DFT results

Task: estimate the r²SCAN result for monoclinic CuAgGeS2Te (Cm) (under biaxial strain of -1.5% in the (010) plane).
Answer: volume 22.5 Å³ per atom

Task: estimate the PET-OMAD-S+D3(BJ) (machine-learned potential) result for rhombohedral ordered Mg0.5Hg0.5O (R-3m) (remark: without LO-TO splitting).
Answer: highest zone-center phonon 672 cm⁻¹

Q: What does GGA-PBEsol give for tetragonal Ti3WRu4 (P4/mmm)?
A: The lowest optical phonon at the zone centre (negative if imaginary) is 79.15 cm⁻¹.

Q: What does PET-OMat-S (machine-learned potential) give for MgCd3Zn3S7 (R3m)?
A: The shear modulus (Hill average) is 22.80 GPa, the Young's modulus (Hill average) is 60.48 GPa, the elastic constant C11 is 91.43 GPa, the elastic constant C12 is 40.55 GPa, the elastic constant C13 is 37.70 GPa and the elastic constant C33 is 108.7 GPa.

Task: estimate the r2SCAN+rVV10 result for GeAs2Te4 (R-3m).
Answer: lowest optical phonon at the zone centre (negative if imaginary) -64.93 cm⁻¹

Q: What does PBEsol+DMFT give for TiN2O6F2 (P-3)?
A: The largest lasting moment of a d shell in the paramagnet is 0.033 μB and the largest instantaneous moment of a d shell is 1.202 μB.

Task: estimate the r²SCAN result for orthorhombic Na2AgAuF8 (Fmmm).
Answer: computed band gap 1.43 eV

Task: estimate the r²SCAN result for monoclinic Sr4Au (P2/m).
Answer: lattice constant a 7.196 Å, lattice constant b 4.506 Å, lattice constant c 7.501 Å, density 3.738 g/cm³, mean distance to the nearest neighbour 3.088 Å and mean distance from Au to its 6 nearest neighbours 3.096 Å